Simulation summary

With r2SCAN meta-GGA, we obtain for Pd6Tl2H (space group Fm-3m) a magnetic moment per atom of 0.00 Bohr magnetons per atom.

Calculations on RhThAs (space group P6_3/mmc, No. 194) with r2SCAN meta-GGA yield a magnetic moment per atom of 0.00 Bohr magnetons per atom.

With r2SCAN meta-GGA, we obtain for NaKO (space group P4/nmm, No. 129) a volume of 16.2 Å3/atom.

Calculations on Ga3Ir4Si (space group Im-3m, No. 229) with r2SCAN meta-GGA (remark: the magnetic order is undecided) yield a magnetic moment per atom of 0.12 Bohr magnetons per atom.

With DFT (PBEsol), we obtain for Ge(111) with mixed Br/Cl/NH2 termination (1/3 ML each) under +0.5% strain a grafting energy of -0.303 eV per site.

With r2SCAN meta-GGA, we obtain for Pt3RhBa4 (space group P-3m1, No. 164) a magnetic moment per atom of 0.00 Bohr magnetons per atom.

Calculations on Al3Ru2La2 (space group I2_13, No. 199) with r2SCAN meta-GGA yield a magnetic moment per atom of 0.00 Bohr magnetons per atom.

Calculations on BN: monolayer hexagonal BN with 3 C added and 2 N removed, structure 8a2b4e with PBEsol yield an energy referenced to the starting point of -0.04 eV.